Calculated properties

Task: estimate the SCAN result for Bi1 La2 O6 Ru1 (R3, rhombohedral) (remark: doubtful: the cell's symmetry or starting geometry may have kept it from a lower structure).
Answer: average DOS within approximately ±0.2 eV of the Fermi level 0.399 states/eV per atom

Task: estimate the DFT-PBE result for Dy1 Li1 S2 (R-3m, rhombohedral).
Answer: average DOS within approximately ±0.2 eV of the Fermi level 1.183 states/eV per atom, ⟨v_F⟩ 0.596 10⁵ m/s, spin polarization around the Fermi energy -99.89 % and maximum spin magnetic moment on a single atom 4.750 Bohr magnetons

Q: What does DFT-PBE give for Fe4PtNi3 (Cmmm) (-1% uniaxial strain along [010])?
A: The average DOS within approximately ±0.2 eV of the Fermi level is 0.630 states/eV per atom, the spin polarization around the Fermi energy is -46.48 %, the maximum spin magnetic moment on a single atom is 2.715 Bohr magnetons, the energy difference ΔE with respect to the unstrained lattice is 0.788 meV per atom and the uniaxial stress σ (positive in tension) is -2.023 GPa.

Task: estimate the LAK result for HfOTe (P3m1).
Answer: average DOS within approximately ±0.2 eV of the Fermi level 0.147 states/eV per atom

Q: What does DFT-PBEsol give for C4 Hf3 Nb3 (P3m1, trigonal) (at p = 8 GPa)?
A: The average DOS within approximately ±0.2 eV of the Fermi level is 0.540 states/eV per atom.

Q: What does DFT-PBEsol give for NbVSi2 (Immm)?
A: The average DOS within approximately ±0.2 eV of the Fermi level is 0.623 states/eV per atom and the ⟨v_F⟩ is 5.334 10⁵ m/s.

Q: What does r2SCAN+D3(BJ) give for B1 In1 Sb2 (R3m, rhombohedral)?
A: The average DOS within approximately ±0.2 eV of the Fermi level is 0.170 states/eV per atom and the ⟨v_F⟩ is 4.295 10⁵ m/s.

Task: estimate the r2SCAN+D4 result for T′-La2CuO4 (I4/mmm, tetragonal) ([100], [001] shear strain component = +2.25%) (remark: doubtful).
Answer: average DOS within approximately ±0.2 eV of the Fermi level 0.105 states/eV per atom

Q: What does DFT (LDA) give for Br1 P1 W1 (P-6m2, hexagonal)?
A: The average DOS within approximately ±0.2 eV of the Fermi level is 0.819 states/eV per atom.

Task: estimate the DFT-r2SCAN result for Co1 Ni1 Si2 (Pmn2_1, orthorhombic) (using the PtNiSi2 cell parameters).
Answer: average DOS within approximately ±0.2 eV of the Fermi level 0.317 states/eV per atom

Q: What does DFT-PBE give for Sr2SbVO6 (P4/mmm)?
A: The average DOS within approximately ±0.2 eV of the Fermi level is 0.240 states/eV per atom, the spin polarization around the Fermi energy is 79.46 % and the maximum spin magnetic moment on a single atom is 1.634 Bohr magnetons.

Task: estimate the rev-vdW-DF2 result for Hf1 Nb1 O4 (P-4m2, tetragonal) ((001)-plane biaxial strain: -2%) (remark: doubtful: the average over energy may be far from the value at the Fermi level itself, and can even change the other way).
Answer: average DOS within approximately ±0.2 eV of the Fermi level 0.672 states/eV per atom

Q: What does DFT-PBEsol give for Co2 Ru2 Ta1 Ti1 (Imm2, orthorhombic)?
A: The average DOS within approximately ±0.2 eV of the Fermi level is 1.201 states/eV per atom.

Q: What does DFT-PBE give for Nb2 P5 Ta2 W1 (R-3m, rhombohedral)?
A: The average DOS within approximately ±0.2 eV of the Fermi level is 0.705 states/eV per atom.

Q: What does DFT (LDA) give for FeB-type TiSi (Pnma) (+2% uniaxial strain along [010], other dimensions held)?
A: The average DOS within approximately ±0.2 eV of the Fermi level is 0.287 states/eV per atom, the energy difference ΔE with respect to the unstrained lattice is 4.328 meV per atom and the uniaxial stress σ (positive in tension) is 5.706 GPa.

Task: estimate the TPSS result for Ge1 Ta2 Te1 (Imm2, orthorhombic).
Answer: average DOS within approximately ±0.2 eV of the Fermi level 0.245 states/eV per atom and ⟨v_F⟩ 3.811 10⁵ m/s

Task: estimate the DFT-PBE result for Si2 Ta1 Ti1 (P2_1/m, monoclinic).
Answer: average DOS within approximately ±0.2 eV of the Fermi level 0.532 states/eV per atom

Task: estimate the DFT-PBE result for CrAs (P63/mmc).
Answer: average DOS within approximately ±0.2 eV of the Fermi level 0.591 states/eV per atom, ⟨v_F⟩ 4.305 10⁵ m/s, spin polarization around the Fermi energy 29.50 % and maximum spin magnetic moment on a single atom 2.512 Bohr magnetons
In the lab, CrAs (MnP type, Pnma) shows an ordered moment of 1.7 μB (for Cr, double helical order).

Task: estimate the DFT-r2SCAN result for Al3 In1 (Pm-3m, cubic).
Answer: average DOS within approximately ±0.2 eV of the Fermi level 0.393 states/eV per atom and ⟨v_F⟩ 13.23 10⁵ m/s

Task: estimate the LAK result for Ga3 Ir4 Si1 (Im-3m, cubic).
Answer: average DOS within approximately ±0.2 eV of the Fermi level 0.722 states/eV per atom

Task: estimate the DFT (LDA) result for Ge1 Sc2 Te4 (R3m, rhombohedral).
Answer: average DOS within approximately ±0.2 eV of the Fermi level 0.231 states/eV per atom

Q: What does DFT-PBE give for Sn5Si3 (P3m1) (at 2 GPa)?
A: The average DOS within approximately ±0.2 eV of the Fermi level is 0.170 states/eV per atom.

Q: What does AM05 give for Ge1 Si1 Ti2 (Immm, orthorhombic)?
A: The average DOS within approximately ±0.2 eV of the Fermi level is 0.613 states/eV per atom and the ⟨v_F⟩ is 3.659 10⁵ m/s.

Q: What does DFT-PBE give for Re1 S3 Se1 Ti1 (P3m1, trigonal) (remark: doubtful: the smearing may have much effect on the result)?
A: The average DOS within approximately ±0.2 eV of the Fermi level is 0.824 states/eV per atom and the maximum spin magnetic moment on a single atom is 0.001 Bohr magnetons.